Crystal & Case & Functional & Remark & Initial-state Zn 1s binding energy relative to the average for zinc in the defect-free film [eV] & Defect-induced initial-state shift in the Zn 1s binding energy of the same atom [eV] \\
\hline
amorphous InGaZnO4 quenched at 270 K/ps & Zn atom (bonded to 4 O; 3.77 Å from the defect) at interstitial H (charge +1; as a hydroxyl; nearest metals Ga at 2.3 Å, Ga at 2.7 Å, Zn at 2.7 Å, In at 2.8 Å and Zn at 3.0 Å) & DFT-r2SCAN & not checked against measurements; a learned potential made the glass; without the cell's charged background, about 0.2 eV higher per unit of positive charge; with the core hole its sign may differ & 0.35 & 0.10 \\